Fe2Pt (I41/amd), (001) surface, 16.9 Å film; r2SCAN; average DOS within approximately ±0.2 eV of the Fermi level: 0.738 states/eV per atom; highest spin magnetic moment among all atomic sites: 3.397 Bohr magnetons
CaAu4P2 (P4_2/mnm); PBEsol; average DOS within approximately ±0.4 eV of the Fermi level: 0.211 states/eV per atom
La2Ir4CuSi3 (P-4m2), V_Si^0 center (4-fold site), 30-atom cell; HSE06; average DOS within approximately ±0.4 eV of the Fermi level: 0.325 states/eV per atom
L12 CrNi3 (Pm-3m); WC; average DOS within approximately ±0.4 eV of the Fermi level: 1.264 states/eV per atom; DOS spin polarization near EF: 63.38 %; highest spin magnetic moment among all atomic sites: 2.058 Bohr magnetons
NbCo (P6_3/mmc), V_Nb^0 center (16-fold site), 36-atom cell, Nb-rich; r2SCAN+SOC (remark: doubtful: it includes the strain energy of another functional's geometry); formation enthalpy: 2.73 eV
(010) CaMg3Zn surface (P2_1/m), 4.3 Å film; r2SCAN+D3(BJ) (remark: doubtful: it includes the strain energy of another functional's geometry); γ_surf: 0.88 J/m2
(110) La4SbSe2S surface (Imma), 12.2 Å film; r2SCAN; average DOS within approximately ±0.2 eV of the Fermi level: 0.543 states/eV per atom
(11-20) Ca2Mg2Cu surface (R-3m), 7.8 Å film; HISS; theoretical electronic band gap: 0.00 eV